Pd2InSb (P-6m2), Ga substituting for Sb, 1 in 8 by rMS-RPBEl (remark: doubtful) -> ΔE_sub 0.17 eV
ordered Sn0.0625Ge0.375Si0.5625 (No. 6), substitutional gallium impurity at the silicon site (GaSi) (site 1 of 9), 1/18 substitution by DFT (PBEsol) -> ΔE_sub 0.13 eV
VSnS2Se2 (No. 8), substitutional iodine impurity at the selenium site (I_{Se}) (next to 1 Sn and 2 V), 1/12 substitution by rVV10 -> ΔE_sub -1.02 eV
HfTi2VN4 (No. 99), substitutional molybdenum impurity at the titanium site (Mo_{Ti}) (site 1 of 2), 1/8 substitution by hybrid DFT (HSE06) (remark: doubtful: it includes the strain energy of another functional's geometry) -> ΔE_sub 3.16 eV
Fe3O4 (No. 38), substitutional boron impurity at the oxygen site (BO) (site 2 of 3), 1/24 substitution by DFT (r2SCAN) -> ΔE_sub 6.13 eV
InSb-IV (No. 63), substitutional copper impurity at the indium site (CuIn) (site 2 of 2), 1/12 substitution by DFT (r2SCAN) (remark: doubtful: the cells may differ in a second way, such as a distortion that only some of them made, so their differences needn't come from the stated change) -> ΔE_sub 1.18 eV
chalcopyrite CdSiSb2, substitutional vanadium impurity at the silicon site, 1/8 substitution by DFT (PBEsol) (remark: doubtful) -> ΔE_sub 1.16 eV
WPO5 (C2/c), S substituting for O (site 1 of 3), 1 in 20 by hybrid DFT (HSE06) (remark: doubtful: it includes the strain energy of another functional's geometry) -> ΔE_sub 2.78 eV